DFT results

At the r²SCAN+U level, MnInZrF7 [Cmcm] shows a ΔH$_{f}$ of -3.3 eV per atom.

According to r²SCAN, LaYMg$_{2}$Ag$_{4}$ [R$\bar{3}$m, No. 166] has a reflectance at 450 nm of 47 %, a reflectance at 550 nm of 55 %, a reflectance at 633 nm of 59 % and a reflectance at 650 nm of 60 %.

At the r²SCAN level, Na4Zr5O12 [P-3m1] shows an average Bader volume of Na of 9.8 Å³, an average Bader volume of Zr of 10.6 Å³ and an average Bader volume of O of 17.1 Å³.

According to r²SCAN+U, YFeGe$_{2}$O$_{7}$ [C2/m, No. 12] has a stiffness coefficient c$_{44}$ of 19.5 GPa, a stiffness coefficient c$_{55}$ of 58.4 GPa, a stiffness coefficient c$_{66}$ of 51.7 GPa, a stiffness coefficient c$_{15}$ of -21.9 GPa, a stiffness coefficient c$_{25}$ of -26.6 GPa and a stiffness coefficient c$_{35}$ of -10.7 GPa.

At the r²SCAN+U level, BaPuBr$_{6}$ [R$\bar{3}$, No. 148] shows an energy separation between the spin-up and spin-down valence band maxima of 0.13 eV and a width of the fully spin-polarized energy window above the CBM of 1.21 eV.

At the r²SCAN level, SrAg$_{2}$Zn [Pnma, No. 62] shows a color coordinate L* of 86, an a* coordinate in CIELAB color space of 1, a CIE b* of 4 and a CIE 1976 a,b chroma of 4.

At the r²SCAN+rVV10 level, Sr$_{2}$LaSe$_{3}$ [P$\bar{3}$m1, No. 164] (remark: metallic, and in good metals electrons carry most of the heat) shows a B/G of 1.65, a longitudinal sound velocity v$_{L}$ of 4.40 km s⁻¹, a transverse sound velocity of 2.55 km s⁻¹, an average speed of sound of 2.83 km s⁻¹, a Debye temperature (Θ$_{D}$) of 273 K and a κ$_{L}$,min of 0.55 W m⁻¹ K⁻¹.

According to r²SCAN+U, sillenite-type Bi$_{12}$VO$_{20}$ has an electronic density of states at the Fermi level N(E$_{F}$) of 0.22 per eV per atom.

According to r²SCAN, Sr$_{2}$IrO$_{4}$ [I4/mmm, No. 139] has a plasma frequency of 2.67 eV, a square root of the mean-square Fermi velocity of 3.52 ×10⁵ m/s, a product of resistivity and mean free path of 26.0 ×10⁻¹⁶ Ω m², an ω$_{p}$,min of 0.20 eV, a ħω_p (max) of 3.27 eV and a best-axis ρλ of 17.4 ×10⁻¹⁶ Ω m².

At the HSE level, CrTiGeO6 [P4_2nm] shows a size of the largest magnetic moment inside any chromium atomic sphere of 1.73 Bohr magnetons.

According to r²SCAN+rVV10, La6CBi2N [Fm-3m] has a rigidity modulus of 40.5 GPa, a Young's modulus of 102 GPa, a Poisson's ratio σ of 0.26, a ρ of 7.78 g/cm³, a bulk modulus of 72.3 GPa and an A$_{U}$ of 0.14.

According to r²SCAN shifted to the HSE06 gap, LiAcO(TeO$_{3}$) [P2$_{1}$/m, No. 11] has a refractive index for 589 nm light polarised at an angle of 12° to the a-axis of 1.94, a refractive index n along [010] at λ = 589 nm of 2.05 and a RI at 589 nm (34° from the c axis) of 2.12.

According to r²SCAN, BiRhSe [P2$_{1}$3, No. 198] has a per-atom electron population of the occupied Bi(6s) states of 1.8, a barycentre of the filled part of the Bi 6s band referenced to the valence band edge E$_{v}$ of -10.84 eV, a per-atom electron population of the occupied Bi(6p) states of 2.9, a barycentre of the filled part of the Bi 6p band referenced to the valence band edge E$_{v}$ of -3.02 eV, a per-atom electron population of the occupied Rh(4d) states of 8.3 and a barycentre of the filled part of the Rh 4d band referenced to the valence band edge E$_{v}$ of -2.31 eV.

At the r²SCAN level, TaNbSb$_{4}$ [Cm, No. 8] shows an opaque-surface solar absorptance α$_{sol}$ of 51 %, a visible light transmittance of a 10 nm film of 20 %, a hyperbolic bandwidth of 0.00 eV and an average imaginary part of the interband relative permittivity (800–2500 nm) of 17.

At the r²SCAN level, Ba$_{3}$Pd$_{2}$In$_{9}$ [Immm, No. 71] shows an absorption cross section per unit volume of a small sphere in water from 400 to 700 nm of 17 μm²/μm³ and an absorption cross section per unit volume of a small sphere in water from 700 to 1350 nm of 4.8 μm²/μm³.

At the r²SCAN level, CoIn$_{4}$ [Im$\bar{3}$m, No. 229] shows a ΔH$_{f}$ of 0.0 eV per atom.

According to r²SCAN+rVV10, Sr$_{5}$Sn$_{2}$P$_{6}$ [Pbam, No. 55] has a volume per atom of 27 Å3/atom.

At the r²SCAN level, SrLaPdGe$_{2}$ [C2/m, No. 12] shows a color coordinate L* of 71, an a* coordinate in CIELAB color space of 1, a CIE b* of 2 and a CIE 1976 a,b chroma of 2.

According to r²SCAN, the 119Sn Mössbauer parameters of In$_{2}$USnBr$_{8}$ [P$\bar{1}$, No. 2] has a Sn isomer shift δ (vs. CaSnO$_{3}$ or SnO$_{2}$) of 4.18 mm/s, a Sn Mössbauer ΔE$_{Q}$ of 0.66 mm/s, a principal EFG component V$_{zz}$ at the Sn site of -7.81 ×10²¹ V/m² and a (V$_{xx}$ − V$_{yy}$)/V$_{zz}$ at the Sn site of 0.39.

At the r²SCAN level, CeTh$_{3}$S$_{8}$ [I4/mmm, No. 139] shows a ΔH$_{f}$ of -2.2 eV per atom.

At the r²SCAN level, SrNi$_{4}$Ge$_{6}$ [I$\bar{4}$2m, No. 121] shows an absorption cross section per unit volume of a small sphere in water from 400 to 700 nm of 12 μm²/μm³ and an absorption cross section per unit volume of a small sphere in water from 700 to 1350 nm of 5.4 μm²/μm³.

At the r²SCAN+rVV10 level, PtPTe [Pbcn, No. 60] shows an electron band mass of 0.99 m0.

At the r²SCAN level, BaZn$_{2}$In [R3m, No. 160] shows a N_5d(E$_{F}$) of Ba in states/(eV·Ba atom) of 1.09, a N_3d(E$_{F}$) of Zn in states/(eV·Zn atom) of 0.010, a N_5s(E$_{F}$) of In in states/(eV·In atom) of 0.025 and a N_5p(E$_{F}$) of In in states/(eV·In atom) of 0.85.

According to r²SCAN, KBaRu2O8 (potassium barium ruthenium oxide) [C2/m] has a nearest-neighbour bond length d(Ru–O) of 1.74 Å, a nearest-neighbour bond length d(Ba–O) of 2.68 Å and a nearest-neighbour bond length d(K–O) of 2.80 Å.

At the r²SCAN level, CoPt$_{5}$ [Amm2, No. 38] shows a stiffness coefficient c$_{11}$ of 299 GPa, a stiffness coefficient c$_{12}$ of 176 GPa, a stiffness coefficient c$_{13}$ of 123 GPa, a stiffness coefficient c$_{22}$ of 447 GPa, a stiffness coefficient c$_{23}$ of 170 GPa and a stiffness coefficient c$_{33}$ of 381 GPa.

According to r²SCAN, Hf4MnCo3 [Pmmm] has a per-atom electron population of the occupied Hf(5d) states of 3.2, an occupied Hf 5d band centre relative to E$_{F}$ of -2.38 eV, a per-atom electron population of the occupied Mn(3d) states of 6.0, an occupied Mn 3d band centre relative to E$_{F}$ of -1.11 eV, a per-atom electron population of the occupied Co(3d) states of 7.8 and an occupied Co 3d band centre relative to E$_{F}$ of -2.32 eV.

At the r²SCAN+rVV10 shifted to the HSE06 gap level, C$_{15}$H$_{12}$N$_{2}$O$_{6}$ [P$\bar{1}$, No. 2] shows a refractive index at 589 nm in a direction 53° from the b axis of 1.62, a RI at 589 nm (33° from the c axis) of 1.89 and a refractive index for 589 nm light polarised at an angle of 24° to the a-axis of 1.89.

According to r²SCAN, tetragonal PbTiO3 [P4mm] has an effective mass of electrons in the (001) plane of 0.69 m0.

At the r²SCAN level, tetragonal V$_{5}$Si$_{3}$ shows a N_3d(E$_{F}$) of V in states/(eV·V atom) of 0.80 and a N_3p(E$_{F}$) of Si in states/(eV·Si atom) of 0.081.

At the r²SCAN level, Sc$_{3}$Co$_{2}$In$_{3}$ [P$\bar{6}$2m, No. 189] shows a ρ × λ (worst axis) of 40.4 ×10⁻¹⁶ Ω m².

According to r²SCAN+U, MgFeV(P$_{2}$O$_{7}$)$_{2}$ [P1, No. 1] has a principal EFG component V$_{zz}$ at the V site of 7.82 ×10²¹ V/m², a (V$_{xx}$ − V$_{yy}$)/V$_{zz}$ at the V site of 0.72, a magnitude of the V quadrupole coupling constant of 9.84 MHz and a highest V NQR frequency of 1.99 MHz.

According to r²SCAN+U, Zn$_{2}$Mn$_{3}$O$_{8}$ [Pmn2$_{1}$, No. 31] has a valence-band effective DOS at room temperature of 2.5e+20 cm⁻³, a spacing between the uppermost valence band and the next one of like spin of 0.00 eV and a splitting between the highest spin-up and highest spin-down valence states of 0.28 eV.